{"formula": "cubic ordered K₀.₇₅Na₁.₂₅S", "sg": "P4̄3m", "xc": "PET-OMAD-S (machine-learned potential)", "remark": "doubtful: the cell and its end members may not have kept one structure", "energy of mixing from Na2S and K2S in the Fm-3m structure [meV/atom]": 46.18}